wurtzite zinc monosulfide (P63mc) | HSE06 | formation energy -1.0 eV per atom; vs observed: ZnS (phase not stated): formation enthalpy -202.9 kJ/mol (298.16 K)
BaNd2MnSeS4 (I4/mcm), wavelength: 193 | HSE06 with independent particles, at long wavelengths | long-wave refractive index by independent particles on HSE06's bands 2.50 | long-wave birefringence by independent particles on HSE06's bands 0.038
Lu4ScRu3 (P4/mmm) | r²SCAN | magnetic moment 0.0 μB per atom
gallium(II) oxide (P42/m), temperature: 300 | r²SCAN | lattice thermal conductivity in its best direction at 300 K by the Boltzmann equation in r2SCAN 45.09 W/(m K) | mean lattice thermal conductivity with one isotope of each element at 300 K by the Boltzmann equation in r2SCAN 27.12 W/(m K) | share of the heat-carrying phonons' scattering that is by four-phonon collisions at 300 K by the Boltzmann equation in r2SCAN 6.8 % | free path beyond which half of the heat is carried at 300 K by the Boltzmann equation in r2SCAN 95.7 nm | lattice thermal conductivity along a at 300 K by the Boltzmann equation in r2SCAN 17.19 W/(m K) | lattice thermal conductivity along b at 300 K by the Boltzmann equation in r2SCAN 17.19 W/(m K)
CoPt (I41/amd) | r²SCAN | bulk modulus 231 GPa
CsInSi7Te12 (P1) | HSE06 | computed band gap 2.5 eV
bismuth pyrotitanate (P212121) | HSE06, on the structure from r2SCAN+rVV10 | electronic permittivity in HSE06 5.97
LiBeP (Pnma) | TASK | computed excess of the least direct gap over the band gap in TASK 0.70 eV
TaPo2Te3 (Cmcm) | rev-vdW-DF2 | density 8.57 g/cm³ | energy above competing phases 84 meV/atom | states at Fermi level 0.52 per eV per atom
Dy3GaO6 (Cmc21) | r²SCAN | density 8.23 g/cm³ | energy above competing phases -3 meV/atom
Mo8O15N (P1) | r²SCAN | bulk modulus 275 GPa
In2Ti5N4 (P-3m1) | r²SCAN | volume 12 Å³ per atom
CdGa4ON4 (P3m1) | DD-r2SCANH with spin-orbit coupling | computed band gap 2.3 eV
Li5Ag2As (P4/mmm) | r²SCAN | largest atomic moment 0.06 μB | magnetisation 0.05 T | size of the spin polarisation at Fermi level 15 % | lead of parallel spins over the best other order 5 meV per magnetic atom
ThMgAsN (R-3m) | r²SCAN | shear modulus 56 GPa | Young's modulus 139 GPa
gallium orthovanadate (C2/m) | HSE06, on the structure from r2SCAN+U | electronic permittivity in HSE06 4.65